DFT results

Compound, Symmetry, Case, Theory, Result
GeTe2, Pbcn, +4.5% shear strain between [100] and [001], PBEsol, energy relative to the unstrained cell 3.925 meV/atom; shear stress 0.995 GPa
Mo, Im-3m, +0.8% biaxial strain in the (111) plane, PET-OMAD-S (machine-learned potential), "energy relative to the unstrained cell 2.005 meV/atom; mean in-plane stress, positive in tension 2.621 GPa"
beta-Al2TiO5, Cmcm, +1% uniaxial strain along [001], PBEsol, "energy relative to the unstrained cell 0.714 meV/atom; uniaxial stress, positive in tension 2.216 GPa"
wurtzite CdTe, -, strained +3% in shear between [11-20] and [1-100], mBEEF, energy relative to the unstrained cell 1.233 meV/atom; shear stress 0.372 GPa
LaRh2B2O, I4/mmm, strained +3% in shear between [110] and [001], PET-MAD-S 1.6 (machine-learned potential), energy relative to the unstrained cell 2.894 meV/atom; shear stress 2.480 GPa
Pb2Cd2S3Se, R-3m, strained +3.6% in shear between [1-100] and [0001], PET-MAD-S 1.6 (machine-learned potential), energy relative to the unstrained cell 3.307 meV/atom; shear stress 1.215 GPa
NaGaO2, R-3m, +1% biaxial strain in the (0001) plane, LDA, "energy relative to the unstrained cell 2.302 meV/atom; mean in-plane stress, positive in tension 3.656 GPa"
zinc-blende HgTe, -, biaxially strained by -1.2% in the (001) plane, WC, "energy relative to the unstrained cell 1.359 meV/atom; mean in-plane stress, positive in tension -0.504 GPa"
Y6MoO12, R-3, strained +1.5% in shear between [11-20] and [1-100], PBEsol, energy relative to the unstrained cell 0.548 meV/atom; shear stress 0.886 GPa
PdNiGe, P4/nmm, [110] axis strained uniaxially by +1%, PET-OMat-S (machine-learned potential), "energy relative to the unstrained cell 0.757 meV/atom; uniaxial stress, positive in tension 1.729 GPa"
Na4RaP2, R-3m, "-3% uniaxial strain along [1-100], other dimensions held", PET-MAD-S 1.6+D3(BJ) (machine-learned potential), "energy relative to the unstrained cell 5.392 meV/atom; uniaxial stress, positive in tension -2.350 GPa"
antiperovskite Sr3NSb, Pm-3m, "-3% biaxial strain in the (001) plane, other dimensions held", GAM, "energy relative to the unstrained cell 20.89 meV/atom; mean in-plane stress, positive in tension -3.631 GPa"
B5N4P, I-4, "under uniaxial strain of +2.4% in the [001] direction, other dimensions fixed", GFN1-xTB (tight binding), "energy relative to the unstrained cell 7.151 meV/atom; uniaxial stress, positive in tension 13.45 GPa"
beta-cristobalite SiO2, I-42d, +1.6% biaxial strain in the (001) plane, MACE-MPA-0 (machine-learned potential), "energy relative to the unstrained cell 1.143 meV/atom; mean in-plane stress, positive in tension 0.726 GPa"
RbLaSnBr6, P312, biaxially strained by +1% in the (11-20) plane, PBEsol, "energy relative to the unstrained cell 0.225 meV/atom; mean in-plane stress, positive in tension 0.088 GPa"
GaAl3PAs3, Amm2, biaxially strained by -1.5% in the (001) plane, r2SCAN, "energy relative to the unstrained cell 4.137 meV/atom; mean in-plane stress, positive in tension -1.995 GPa"
Hf2TiS6, P-3m1, biaxially strained by +2% in the (0001) plane, r2SCAN+D3(BJ), "energy relative to the unstrained cell 9.048 meV/atom; mean in-plane stress, positive in tension 3.292 GPa"
SrCa2F6, P-31m, biaxially strained by +1.6% in the (0001) plane, WC, "energy relative to the unstrained cell 1.828 meV/atom; mean in-plane stress, positive in tension 1.110 GPa"
A15 V3Au, Pm-3n, +2.4% biaxial strain in the (001) plane, MACE-MPA-0 (machine-learned potential), "energy relative to the unstrained cell 9.553 meV/atom; mean in-plane stress, positive in tension 4.644 GPa"
Ba2Ag2S2Se, C2/m, biaxially strained by -1.5% in the (001) plane, PBEsol, "energy relative to the unstrained cell 3.882 meV/atom; mean in-plane stress, positive in tension -1.543 GPa"
Be2ZnSe3, Cc, biaxially strained by +3.6% in the (001) plane, r2SCAN, "energy relative to the unstrained cell 24.34 meV/atom; mean in-plane stress, positive in tension 5.379 GPa"
CuIn3Sb2Te2, P-4m2, [100] axis strained uniaxially by -2%, BEEF-vdW, "energy relative to the unstrained cell 2.059 meV/atom; uniaxial stress, positive in tension -0.968 GPa"
Y2SiMoO8, I-4, "biaxially strained by +2.4% in the (001) plane, cell otherwise fixed", r2SCAN, "energy relative to the unstrained cell 16.20 meV/atom; mean in-plane stress, positive in tension 8.746 GPa"
cubic MgO2, -, biaxially strained by -2% in the (001) plane, LDA, "energy relative to the unstrained cell 7.849 meV/atom; mean in-plane stress, positive in tension -6.908 GPa"